[r²SCAN] IrRh3La2P4 in P-4m2, #115: closest Rh–P contact distance = 2.35 Å, closest Ir–P contact distance = 2.48 Å, closest La–P contact distance = 3.13 Å
[r²SCAN] Ga2Au3Cu4 in C2/m, #12: atomic volume = 14.5 Å3/atom
[r2SCAN+rVV10] PmPr2K3Se6 in C2/m, #12: atomic volume = 30.7 Å3/atom
[r²SCAN] Y8As3S4 in C2/m: unscreened Drude plasma energy = 2.84 eV, ħω of the lowest plasmon = 16.83 eV, Q_LSP (−ε′/ε″) at 633 nm = 0.25, total solar absorptance of an opaque surface = 52 %, luminous transmittance of a 10 nm thick film = 63 %, width of the photon-energy range with hyperbolic dispersion = 0.00 eV
[r2SCAN + SOC] C17H19ClN2O in P-1, #2: valence-band spin splitting = 0.00 meV, valence-band spin-splitting coefficient α = 0.00 eV Å, CB spin splitting = 0.00 meV, spin-splitting coefficient α_CB = 0.00 eV Å
[r²SCAN] In3CuLa12 in P4/mmm, #123: atomic volume = 31.9 Å3/atom
[HSE06] lutetium chloride in R-3, #148: calculated E_g = 6.30 eV
[r²SCAN] MoW3 in Fm-3m, #225: elastic stiffness C11 = 541 GPa, elastic stiffness C12 = 193 GPa, elastic stiffness C44 = 135 GPa